Calculations on Cs2LiRhBr6 [P-3m1] with PBEsol yield a formation energy from the elements of -1.39 eV/atom. With LDA, we obtain for Sr2Y [I4/mmm] a ⟨vF⟩ of 1.632 10⁵ m/s.